Simulation summary

crystal; symmetry; theory; result
F2NiS6; C2/m; rVV10; bulk modulus 25 GPa
Br6Li2PRb; R-3; GGA-PBEsol; "elastic constant C33 20.12 GPa; elastic constant C44 4.44 GPa; Poisson's ratio (Hill average) 0.270; longitudinal speed of sound in a polycrystal 2.682 km/s; transverse speed of sound in a polycrystal 1.506 km/s; elastic Debye temperature 159.6 K"